First-principles data

2H-NbS2 (P63/mmc), neutral B interstitial, 24-atom cell, Nb-rich by rSCAN (remark: doubtful: it includes the strain energy of another functional's geometry) => defect formation enthalpy ΔH_f -0.35 eV
trigonal SnPtS2Se2 (No. 156), neutral Se(Pt), pure-element reservoirs, 24-atom supercell by SCAN (remark: doubtful: it includes the strain energy of another functional's geometry) => defect formation enthalpy ΔH_f 2.48 eV
tetragonal LaRu2P2 (No. 139), neutral P(Ru), pure-element reservoirs, 25-atom supercell by PET-OMAD-S (machine-learned potential) => defect formation enthalpy ΔH_f 2.24 eV
trigonal ordered MoS1.5Se0.5 (No. 156), neutral S(Se), pure-element reservoirs, 24-atom supercell by PBE+D3(BJ) => defect formation enthalpy ΔH_f -0.56 eV
rhombohedral TiMoC2 (No. 166), neutral V(C), pure-element reservoirs, 28-atom supercell by PET-OMat-S (machine-learned potential) => defect formation enthalpy ΔH_f -0.31 eV
Mg2PtO4 (Imma), neutral O vacancy (next to 3 Mg and 1 Pt), 28-atom cell, from the pure elements by SevenNet-0 (machine-learned potential) => defect formation enthalpy ΔH_f 3.27 eV
GeSb2Te4 (R-3m), neutral Sb vacancy, 28-atom cell, from the pure elements by MACE-MPA-0 (machine-learned potential) => defect formation enthalpy ΔH_f 0.38 eV
monoclinic Cu2ScAlO4 (No. 10), neutral Cu(Al), pure-element reservoirs, 32-atom supercell by PET-OMat-S (machine-learned potential) => defect formation enthalpy ΔH_f 5.91 eV